Crystal	Space group	Case	Functional	Remark	E<sub>vac</sub> − E<sub>VBM</sub> [eV]
CsClF<sub>2</sub>	Pnnm, no. 58	(010) surface plane, 7.6 Å film	SCAN+rVV10	-	7.18
BaV<sub>2</sub>F<sub>12</sub>	P1, no. 1	isolated sheet, 2 layers	r2SCAN+rVV10	-	10.40
Ba<sub>2</sub>HoNbO<sub>6</sub>	Fm-3m, no. 225	(110) surface plane, 8.9 Å film	HSE06	-	5.66
Li2HOCl	P4mm	sheet, 2 layers	r2SCAN+rVV10	doubtful	8.94